Al5C3N in P63mc, No. 186, +3% (10-10) biaxial strain; PBEsol; static k value: 16.6
VBiO5 in C2/c, No. 15; r²SCAN+D3(BJ); static k value: 12.7
α-quartz SiO2 in P3221, No. 154; PBEsol; static k value: 4.7 [measured: static permittivity 4.4 (α-quartz)]
PbB2SnO6 in R-3, No. 148; r²SCAN; static k value: 14.4
Li4OI2 in I4/mmm, No. 139; r²SCAN+D3(BJ)-ATM; static k value: 10.3
Al3PAsSb in Cm, No. 8; PBEsol (remark: doubtful); static k value: 12.1
ordered Cs0.4Li0.6H in C2/m, No. 12; PBEsol; static k value: 25.0
Ba3Ga3Ge2SbO14 in P321, No. 150; PBEsol; static k value: 11.8
MgTlSb in P4/nmm, No. 129; PBEsol (remark: doubtful); static k value: 41.5
ordered KNa0.5Li0.5S0.5Se0.5 in Pmm2, No. 25; r²SCAN; static k value: 9.6
ordered Rb0.25K0.75BrF in Amm2, No. 38; r²SCAN; static k value: 7.9
Mg3Zn4O7 in R3m, No. 160, +3% equibiaxial strain in (0001), other strain components zero; PBEsol (remark: doubtful); static k value: 9.2
hexagonal InGaO3 in P63/mmc, -0.75% uniaxial strain along [11-20]; PBEsol; static k value: 12.7
RbZnP in P-6m2, No. 187; PBEsol (remark: doubtful); static k value: 11.7
rhombohedral BiAlO3, +2.25% [1-100]/[11-20] shear strain; r²SCAN; static k value: 47.5 [measured: unstrained BiAlO3 (rhombohedral, R3c): static permittivity 94.2 (ceramic, 298 K)]
ordered RbLi2P0.5Sb0.5 in Pmm2, No. 25; PBEsol+D4 (remark: doubtful); static k value: 11.5
Ba2SrWO6 in Fm-3m, No. 225, using the Ba2CaWO6 cell parameters; r²SCAN; static k value: 42.7
ZrGeO4 in I41/a; r²SCAN; static k value: 17.1
Cs2PbCl2At2 in I4/mmm, -1% uniaxial strain along [110]; PBEsol; static k value: 11.3
RbLi2InBr5Cl in P1, No. 1, pressurized to 4 GPa; PBEsol; static k value: 6.6
Mg4S2SeTe in Pm; r²SCAN; static k value: 7.0
Y2SeS2 in C2/c, No. 15; r²SCAN; static k value: 15.1
Ti3Pt3Ge2Si in I-4m2, No. 119; r²SCAN (remark: doubtful); static k value: 22.2
Rb2K3LiO2Te in Pmm2, No. 25; PBEsol (remark: doubtful); static k value: 7.8
alpha-V2O5, +1% (001) biaxial strain; r²SCAN (remark: doubtful: two programs disagree under PBEsol); static k value: 19.2 [measured: unstrained V2O5 (Pmmn): static permittivity 13.84]
HfTiSnO6 in P312, No. 149; PBEsol; static k value: 34.4
ordered KLiSe0.5S0.5 in Imma, No. 74; PBEsol; static k value: 8.4
Li2ZnSc2Se4S in Cm, No. 8; PBEsol; static k value: 8.7
CuGaSe2 in I-42m, No. 121; r²SCAN+D4; static k value: 10.9 [measured: CuGaSe2 (chalcopyrite, I-42d): static permittivity 11 (300 K, directional average, (2 perpendicular + parallel)/3, IR reflectivity)]
Li2PbSnCl6 in R3, No. 146; r²SCAN; static k value: 17.0
B6AsP3Sb2 in P1, No. 1; r²SCAN (remark: doubtful); static k value: 10.2
SrB2PtO6 in R-3, No. 148, pressurized to 2 GPa; r²SCAN; static k value: 8.2